rev-vdW-DF2 predicts that an ordered monolayer of C6H6O (R-OH → RO* + ½ H2, R = phenyl) on pristine (111) facet of Ni (4.81 molecules/nm², 2 per cell) (remark: this kind of calculation missed its lab check) has a d_SAM (top uncoated-surface atom to top adsorbate atom, excl. H) of 5.5 angstrom.